Calculated properties

Calculations on the isolated neutral Ta–Hg diatomic system (b = 0 trajectory on the lowest electronic state found, as a function of relative translational energy) with scalar-relativistic CCSD(T) (remark: not checked against measurements) yield a classical turning point at 300 eV of 1.014 Å. Calculations on the isolated neutral Ti–Re diatomic system (b = 0 trajectory on the lowest electronic state found, as a function of relative translational energy) with scalar-relativistic CCSD(T) (remark: not checked against measurements; lacks spin-orbit coupling, which matters here) yield a classical turning point at 10 eV of 1.413 Å, a classical turning point at 30 eV of 1.258 Å and a classical turning point at 100 eV of 1.044 Å.